BaCu (R-3m) / r2SCAN+rVV10 / computed bandgap energy 0.00 eV
Sn2AgY5 (Cmcm) / r²SCAN / computed bandgap energy 0.00 eV
CsWO4H (P21) / HSE06 / computed bandgap energy 6.12 eV
BeAg2Cl4 (Fd-3m) / r²SCAN / computed bandgap energy 2.98 eV
Cu2SrO2 (I41/amd), spin-restricted / r2SCAN+rVV10 / computed bandgap energy 2.03 eV; vs observed: Cu2SrO2 (I41/amd): band gap = 3.3 eV (298 K)
PbCa2F8 (C2/m) / HSE06 / computed bandgap energy 4.78 eV
LaPd2Al (Pnma) / r²SCAN / computed bandgap energy 0.00 eV
RhNa3F6 (P21/c) / HSE06 / computed bandgap energy 4.70 eV
Rh2BaSb2 (I4/mmm) / r2SCAN+rVV10 / computed bandgap energy 0.00 eV
TiInSBr5 (P2/m) / DD-r2SCANH with spin-orbit coupling / computed bandgap energy 3.29 eV
Al8MgSr3 (P4/mmm) / r²SCAN / computed bandgap energy 0.00 eV
SnPtZr (F-43m) / HSE06 / computed bandgap energy 1.32 eV
LiYTe2 (P3m1) / HSE06 / computed bandgap energy 2.05 eV
OsLi2O5 (C2) / HSE06 / computed bandgap energy 2.81 eV
Cu2TlICl2 (P21/m) / r2SCAN+rVV10 / computed bandgap energy 2.33 eV
Ca2Si (Fm-3m) / r2SCAN+rVV10 / computed bandgap energy 0.74 eV; vs observed: Ca2Si (Pnma): band gap = 0.9 eV (298 K, from conductivity slope or optical absorption edge, not stated which)
TiMgN2 (R-3m) / DD-r2SCANH / computed bandgap energy 1.24 eV
Hg3SiO5 (P-1) / r2SCAN+rVV10 / computed bandgap energy 1.33 eV
Pt2Gd5Sb (I4/mcm) / r²SCAN / computed bandgap energy 0.00 eV
CuCa26S27 (I4/mmm) / r²SCAN / computed bandgap energy 0.57 eV
bismuth dioxide (BiO2) (C2/c) / HSE06 / computed bandgap energy 2.35 eV; vs observed: optical gap = 2.0 eV (monoclinic, powder, UV-Vis diffuse reflectance)
Rb2SbF5 (Cmcm) / HSE06 / computed bandgap energy 6.12 eV
TlAlS2 (C2/m) / HSE06 / computed bandgap energy 3.31 eV
thallium hexafluoroaluminate (Tl3AlF6) (I4/m) / r2SCAN+rVV10 / computed bandgap energy 3.86 eV